Simulation summary

PET-OMat-S (machine-learned potential) gives CoGa₂O₆ (Pnnm, No. 58) a bulk modulus B_0 of 111 GPa.
PBEsol gives LiAlTiSe₄ (I4̄, No. 82) a bulk modulus B_0 of 21 GPa.
PBEsol predicts that Co₆Sn₅Al (Cmmm, No. 65) has a bulk modulus B_0 of 144 GPa.
PET-OMAD-S (machine-learned potential) gives GePb₁₁ (P31m, No. 157) a bulk modulus B_0 of 30 GPa.
MACE-MPA-0 (machine-learned potential) gives HfTaRu₂O₈ (C2/m, No. 12) a bulk modulus B_0 of 200 GPa.
r²SCAN+rVV10 predicts that ordered BaCd₀.₅Zn₀.₅OS (P3m1, No. 156) has a bulk modulus B_0 of 62 GPa.
MACE-MPA-0 (machine-learned potential) gives ZrGeSi₂O₈ (Pm, No. 6) a bulk modulus B_0 of 231 GPa.
PET-OMat-S (machine-learned potential) predicts that YLuBi₂ (P4/mmm, No. 123) has a bulk modulus B_0 of 53 GPa.
MACE-MPA-0 (machine-learned potential) predicts that AlW4Mo5 (P4/mmm) has a bulk modulus B_0 of 272 GPa.
PBEsol predicts that PuAl₂ (P6/mmm, No. 191) (remark: not the ground state) has a bulk modulus B_0 of 68 GPa.
EAM (force field) gives Fe₃Co₂Pt (P3̄m1, No. 164) a bulk modulus B_0 of 229 GPa.
PET-OMat-S (machine-learned potential) gives TiNi₂Al₅ (I4/mmm, No. 139) a bulk modulus B_0 of 124 GPa.
PET-OMat-S (machine-learned potential) predicts that InZrN2 (P4/mmm) (on the lattice of YZrN2) has a bulk modulus B_0 of 146 GPa.
Stillinger-Weber (force field) predicts that ordered Hg₀.₇₅Zn₀.₂₅S (Amm2, No. 38) has a bulk modulus B_0 of 69 GPa.
PBEsol gives Mg₃Hg₄Se₇ (R3m, No. 160) a bulk modulus B_0 of 49 GPa.
MACE-MPA-0 (machine-learned potential) predicts that Mg₂AlBiO₆ (R3, No. 146) has a bulk modulus B_0 of 163 GPa.